DFT results

vdW-DF-cx predicts that SnGe₅(010) in P2₁/m (H-terminated 6.2 Å slab) has a CBM depth below vacuum of 3.32 eV. HISS predicts that In₃GaN₂As₂(010) in Cm (film thickness 9.6 Å) has a CBM depth below vacuum of 4.25 eV. DFT (LDA) predicts that K₂NaSbO₄(100) in I-4 (film thickness 9.2 Å) has a CBM depth below vacuum of 3.41 eV. DFT-HSE06 predicts that InGa₂AlP₄(11-20) in P3m1 (film thickness 7.8 Å) has a CBM depth below vacuum of 3.57 eV. r2SCAN+D3(BJ) gives a freestanding sheet of Sb₆SeTe₈ in C2/m (N = 2 layers) a CBM depth below vacuum of 4.29 eV. DFT-HSE06 predicts that Li₂BaSiTe₄(100) in I-42m (film thickness 15.0 Å) has a CBM depth below vacuum of 4.11 eV. DFT (LDA) gives a sheet of InSb3S6 in Cmc21 (1 layer) a CBM depth below vacuum of 4.38 eV. rev-vdW-DF2 predicts that a sheet of CdCl2-type CdBr2 in R-3m (1 layer) has a CBM depth below vacuum of 4.22 eV. DFT-PBEsol predicts that a film, in (001) orientation, of Cr₂TeO₆ (with a thickness of about 9 Å) has a CBM depth below vacuum of 5.78 eV. DFT-r2SCAN predicts that FrK₂CrO₄(100) in I-42m (film thickness 15.9 Å) has a CBM depth below vacuum of 2.55 eV. DFT-PBEsol predicts that lanthanum lutetium oxide(11-20) in P3m1 (film thickness 7.5 Å) has a CBM depth below vacuum of 1.37 eV. r2SCAN+rVV10 gives a freestanding sheet of Pt₃TeS₄Se (remark: doubtful) a CBM depth below vacuum of 4.01 eV. DFT-HSE06 predicts that BaHfSe₃(001) in Cmcm (film thickness 13.0 Å) has a CBM depth below vacuum of 3.53 eV. r2SCAN+SOC gives Ca₃W₂N₆(101) in I4/mmm (film thickness 7.6 Å) a CBM depth below vacuum of 3.20 eV. optPBE-vdW predicts that PdTl₂F₆(110) in Fm-3m (film thickness 12.1 Å) has a CBM depth below vacuum of 5.45 eV. HISS gives a freestanding sheet of H₂Cd₂O₃ in P-3m1 (N = 2 layers) a CBM depth below vacuum of 1.91 eV.